DFT results

| compound | symmetry | system | theory | remark | adsorption energy of S by RPBE [eV] |
|---|---|---|---|---|---|
| stannite copper zinc germanium selenide(110) slab | I4̄2m, #121 | slab: large | RPBE | - | 0.48 |
| intermetallic CaMg₃Cu(131) slab | Cmmm, #65 | slab: large | RPBE | - | -2.43 |
| hafnium telluride Hf₂Te | C2/m, #12 | (100) surface plane, slab: large | RPBE | - | -3.03 |
| BaLa4Ag5 | P4/mmm | (110) surface, slab: large | RPBE | - | -2.59 |
| PtIn | C2/m | - | RPBE | −0.46 eV on another face | -0.828 |
| ScNi4Zn | F-43m | (110) surface, slab: large | RPBE | - | -1.833 |
| Ca₂Ge₃Ni₄P | P4mm, #99 | - | RPBE | −2.33 eV on another face | -1.348 |
| Hf3Tc2Ni | P4/mmm | (110) surface, slab: large | RPBE | - | -2.88 |
| intermetallic BaAg₄Ga₂(041) slab | Cmmm, #65 | - | RPBE | - | -1.522 |